PBEsol+DMFT run on 2H-niobium diselenide [P6_3/mmc, no. 194], +1% [11-20] uniaxial strain finished: largest lasting moment of a d shell in the paramagnet = 0.294 μB, largest instantaneous moment of a d shell = 1.713 μB, mass enhancement of the quasiparticles = 1.210
PBEsol+DMFT run on Zr3TiO [Pm-3m] finished: largest lasting moment of a d shell in the paramagnet = 0.248 μB, largest instantaneous moment of a d shell = 1.661 μB, mass enhancement of the quasiparticles = 1.125
PBEsol+DMFT run on Pd5Li2Sb [I4/mmm] finished: largest lasting moment of a d shell in the paramagnet = 0.018 μB, largest instantaneous moment of a d shell = 0.650 μB, mass enhancement of the quasiparticles = 1.023
PBEsol+DMFT run on HfTi2PdNi3As4 [Pm, no. 6] finished: largest lasting moment of a d shell in the paramagnet = 0.096 μB, largest instantaneous moment of a d shell = 1.620 μB, mass enhancement of the quasiparticles = 1.194